Calculated properties

r2SCAN meta-GGA gives SrScPt (P4/nmm) an elastic constant (C11) of 70.2 GPa, an elastic constant (C12) of 47.1 GPa, an elastic constant (C13) of 35.1 GPa, an elastic constant (C33) of 39.0 GPa, an elastic constant (C44) of 14.7 GPa and an elastic constant (C66) of 19.0 GPa.